NiAg3O6 [Cmmm, no. 65] (at the lattice parameters of NiCu3O6) was studied in r2SCAN+rVV10, where its electronic DOS in a window of about ±0.2 eV centered on the Fermi energy equals 0.668 states/eV per atom.

Hg3Zn5S7Se [P3m1, no. 156] was studied in DFT-PBEsol (remark: without LO-TO splitting), where its highest Γ-point phonon frequency equals 332 cm⁻¹.

Within rVV10, GaSb5Te9 [P3m1, no. 156] is found to have a mean atomic volume of 33 A^3/atom.

Within DFT-r2SCAN, PtZn2Si [P63/mmc] is found to have an enthalpy of formation of -0.4 eV atom⁻¹.

WAu4 [I4/m] was studied in DFT-PBEsol (remark: without LO-TO splitting), where its highest Γ-point phonon frequency equals 152 cm⁻¹.

Within PET-OMAD-S (machine-learned potential), La6HfNbBi10 [P-31m, no. 162] is found to have a softest optical mode frequency at q = 0 (negative if unstable) of 36.38 cm⁻¹.

Within DFT-PBEsol, CaRhSe3 [Cmcm] (+2% biaxial strain in the (001) plane) is found to have an electronic DOS in a window of about ±0.2 eV centered on the Fermi energy of 0.528 states/eV per atom, a strain energy of 6.084 meV/atom and a direction-averaged in-plane stress σ_ip (positive for tension) of 2.330 GPa.

Within revTPSS, CaCuO2 [Pmmn, no. 59] (remark: doubtful: it includes the strain energy of another functional's geometry) is found to have an enthalpy of formation of -1.6 eV atom⁻¹.